Calculated properties

At the DFT (r2SCAN) level, trigonal barium magnesium molybdenum oxide BaMgMo2O8 (space group P-3m1, trigonal) shows an optical dielectric constant calculated with r2SCAN of 2.95.
At the DFT (r2SCAN) level, trigonal RbK7ZnSn intermetallic (space group P3m1, trigonal) shows a phonon-limited resistivity at room temperature along the most conductive direction (r2SCAN) of 4.78 uOhm cm, a r2SCAN electrical resistivity anisotropy ratio (max/min) of 20.76, a phonon-limited resistivity at 77 K from the Ziman formula (r2SCAN) of 1.58 uOhm cm, a phonon-limited (1/ρ)(dρ/dT) at room temperature from r2SCAN of 0.34 % per K, a r2SCAN Drude scattering time τ at room temperature of 69.3 fs and an unscreened plasma frequency ω_p from the r²SCAN functional of 3.18 eV.
At the r2SCAN+rVV10 level, trigonal calcium lead iodide CaPb2I6 (space group P-31m, trigonal) shows a magnetic moment per atom of 0.0 Bohr magnetons per atom.
According to phonons alone in r2SCAN, at 300 K, cubic calcium silver oxide CaAg3O4 (space group Pm-3n, cubic) has a r2SCAN electron mean free path at room temperature of 3.8 nm.
At the DFT-PBEsol level, hexagonal Li3IrPd2 intermetallic (space group P-6m2, hexagonal) shows a crystal density of 8.87 g/cm³ and a DOS(E_F) of 0.45 per eV per atom.
At the DFT (r2SCAN) level, monoclinic lead cyanamide (PbCN2) (space group C2/m, monoclinic) shows a magnetic moment per atom of 0.0 Bohr magnetons per atom.
At the DFT (r2SCAN) level, KNb2B2O2 (space group R-3m) shows a magnetic moment per atom of 0.0 Bohr magnetons per atom.
At the DFT (r2SCAN) level, rhombohedral GaGePSi (space group R3m, rhombohedral) shows an ε(0) of 12.
At the hybrid DFT (HSE06) level, tetragonal KNa2O4P (space group I-42m, tetragonal) shows a theoretical energy band gap of 6.3 eV.
According to DFT (r2SCAN), rhombohedral PTe2Zr2 (space group R-3m, rhombohedral) has a crystal density of 5.97 g/cm³, an E_compound − E_competing phases of -19 meV atom⁻¹, a cohesion energy of 5.14 eV/atom and a DOS(E_F) of 0.33 per eV per atom.
According to DFT (r2SCAN), trigonal Sc2Rh3Zn intermetallic (space group P-3m1, trigonal) has a crystal density of 8.40 g/cm³, an E_compound − E_competing phases of -15 meV atom⁻¹, a cohesion energy of 5.24 eV/atom and a DOS(E_F) of 0.23 per eV per atom.
At the a calculation of effective masses (r2SCAN on HSE06's structure, without spin-orbit coupling) level, NaZn2ScO4 (space group R3m) (remark: or more) shows a maximum eigenvalue of the hole effective-mass tensor of 50 m0.
According to r2SCAN+rVV10, K2WSe4 (space group Pnma) has a volume per atom of 31 A^3/atom.
At the DFT (r2SCAN) level, tetragonal ordered CaMg0.5Cd0.5 (space group P4/mmm, tetragonal) shows a formation enthalpy of -0.2 eV/atom.
According to r2SCAN+D4, orthorhombic vanadyl hydroxide (VO(OH)2) (space group Amm2, orthorhombic) has a formation enthalpy of -1.9 eV/atom.
At the r2SCAN, static, by perturbation theory level, triclinic BBeBiH2O5 (space group P1, triclinic) shows a powder-averaged static SHG coefficient of 3.39 pm/V and a maximum static SHG coefficient for parallel polarizations of 5.57 pm/V.